Calculated properties

1. gallium nitride, defect pair of a S dopant on a N site and the N vacancy (S_{N}–V_{N}), charge +1, spin 1/2, about C1 symmetry, nucleus: Ga with 3 N at 1.95 to 1.96 Å and 1 Ga at 2.62 Å, 3.27 Å from the atom with the most spin: PBEsol on HSE06 geometries (remark: the isotropic part lacks core polarization) isotropic hyperfine parameter a(⁶⁹Ga) 399 MHz, dipolar hyperfine coupling T(⁶⁹Ga) (A∥ = A_iso + 2T) 23.7 MHz